First-principles data

c-indium(III) oxide, V_In–V_O center, charge 0, spin 1/2, on the In site with 6 O at a mean 2.19 Å, about C1 symmetry, nucleus: In with 6 O at 2.13 to 2.24 Å, 4.74 Å from the atom with the most spin / r²SCAN on HSE06 geometries (remark: this charge is never the stable one; the isotropic part lacks core polarization) / ¹¹⁵In isotropic hyperfine constant -40.3 MHz / ¹¹⁵In dipolar hyperfine coupling T (A∥ = A_iso + 2T) 2.24 MHz
InGaZnO4 (IGZO) (space group P2/m, monoclinic), point defect Li_Zn, Ga and Zn ordered in rows, charge +1, spin 1, about C1 symmetry, nucleus: In with 6 O at 2.15 to 2.26 Å, 3.09 Å from the atom with the most spin / DD-PBE0 on HSE06 geometries (remark: the isotropic part lacks core polarization) / ¹¹⁵In isotropic hyperfine constant -18.5 MHz / ¹¹⁵In dipolar hyperfine coupling T (A∥ = A_iso + 2T) -0.39 MHz